First-principles data

Compound; Space group; Case; Method; N(E) within ~0.2 eV of EF [states/eV per atom]
ZnRh2Ba (10-10) surface; R-3m; 7.7 Å slab; r2SCAN+SOC; 0.831
AlMo (110) surface; Fd-3m; 4.4 Å slab; PBEsol; 1.143
AlGa2Ni3 (10-10) surface; P-3m1; 10.5 Å slab; HSE06; 0.340
MoYBa2O6 (110) surface; Fm-3m; 11.8 Å slab; PBEsol; 0.495
Sn4Zn2Sr3; -; (110) thin film, slab thickness of about 9 Å, indexed in the ordered cell, Sn atoms nearest the surface replaced with Si; HSE06; 0.304
Zr3Pt2PdZn3; P-62m; (10-10) surface, 12.4 Å film; HSE06; 0.528
RhNbTaTi (110) surface; F-43m; 8.9 Å slab; GAM; 1.211
HfTiCN (110) surface; P4/mmm; 11.0 Å slab; BLYP; 0.262